Simulation summary

V3Rh7 [C2/m]
functional: GGA-PBEsol
incompressibility: 277 GPa

BeZn₂S₃ (010) surface [#44], film 5.5 angstroms in thickness
functional: HSE06+BSE
Eb (lowest direct exciton): 0.898 eV
energy of the lowest optically active exciton: 2.746 eV

Sr₂CuO₃ [#71], substitutional lanthanum impurity at the strontium site (La_{Sr}), site fraction 1/10
functional: r2SCAN+SOC
electronic density of states near the Fermi level (within about 0.4 eV): 0.170 states/eV per atom

BaCuO₂ [#152]
functional: GGA-PBEsol
electronic density of states near the Fermi level (within about 0.4 eV): 0.592 states/eV per atom

Pd3AsSe [C2/m]
functional: r2SCAN+rVV10
formation enthalpy: -0.3 eV per atom

Mn2Co3Ge [P-3m1], (10-10) surface, 3.5 Å film
functional: HSE
net magnetization: 2.3 Bohr magnetons per atom

LaAu₆ [#15], neutral lanthanum vacancy (V_{La}), 28-atom host supercell, Au-rich regime
functional: r2SCAN+SOC
remark: doubtful: it includes the strain energy of another functional's geometry
defect formation enthalpy ΔHf: 1.0 eV

HfTa₅Mo₄ (101) surface [#123], film 6.3 angstroms in thickness
functional: HISS
remark: doubtful: it includes the strain energy of another functional's geometry
surface formation energy: 3.2 J/m2

CrTi₂Te₄ (110) surface [#12], film 3.6 angstroms in thickness
functional: HSE
remark: doubtful
electron affinity (EA): 4.4 eV

Sc6NiGa2 [P-62m], neutral Ga-on-Sc antisite (13-fold site), 27-atom cell
functional: r2SCAN+rVV10
remark: doubtful
net spin magnetic moment per cell: 8.398 μ_B

HfZr2TiN4 [C2/m]
functional: r²SCAN
electronic density of states near the Fermi level (within about 0.2 eV): 0.362 states/eV per atom

NiAg₇ [#225], substitutional magnesium impurity at the silver site (Mg_{Ag}) (next to 12 Ag), site fraction 1/28
functional: GGA-PBEsol
substitution energy E_sub: -0.7 eV

Ba3Pd4Au4 [I-42m], neutral Au vacancy, 33-atom cell
functional: GGA-PBEsol
electronic density of states near the Fermi level (within about 0.4 eV): 0.270 states/eV per atom

VRu₃ (0001) surface [#194], film 8.4 angstroms in thickness
functional: HISS
calculated energy band gap: 0.0 eV

HfPtPd₂, (100)-cut slab, ~10 Å slab cut parallel to {110} of the tetragonal parent structure, with Ag occupying the outermost Pd sites
functional: GGA-PBEsol
work function: 4.5 eV

Mg₄La₂PtAg [#38], neutral lanthanum vacancy (V_{La}) (next to 3 Ag and 10 Mg), 32-atom supercell, referenced to the pure elements
functional: GGA-PBEsol
defect formation enthalpy ΔHf: 2.0 eV

Pd₅Si [#63], neutral palladium vacancy (V_{Pd}) (next to 2 Si), 36-atom host supercell, Pd-rich regime
functional: mBEEF
remark: doubtful: it includes the strain energy of another functional's geometry
defect formation enthalpy ΔHf: 1.7 eV

Ba₂CuZn (010) surface [#38], film 14.0 angstroms in thickness
functional: DFT-LDA
remark: doubtful: it includes the strain energy of another functional's geometry
surface formation energy: 0.8 J/m2

Sc₃Sn₃Si₂ [#189]
functional: r²SCAN
formation enthalpy: -0.5 eV per atom

Sn₇Ge₉ [#156], neutral germanium vacancy (V_{Ge}) (site 2 of 9), cell size N_atoms = 48
functional: r²SCAN
average nearest-neighbor outward relaxation at the defect site: -0.434 Å
largest atomic shift in the host crystal: 0.564 Å

In₃Ga₂P₅ [#119]
functional: DFT-LDA
calculated widest band gap in the vicinity of the Fermi level: 0.641 eV
calculated occupied-unoccupied gap: 0.641 eV

PbCd₃Se₂Te₂ [#6], neutral cadmium vacancy (V_{Cd}) (site 1 of 3), cell size N_atoms = 32
functional: r²SCAN
calculated widest band gap in the vicinity of the Fermi level: 0.808 eV
calculated occupied-unoccupied gap: 0.808 eV

LaZrCo10 [Pmmm], neutral Co vacancy (site 3 of 5), 24-atom cell
functional: GGA-PBEsol
average nearest-neighbor outward relaxation at the defect site: -0.029 Å
largest atomic shift in the host crystal: 0.153 Å

LaAl3O6 [C2/c], (001) surface, 10.9 Å film
functional: HSE
ionization energy: 6.9 eV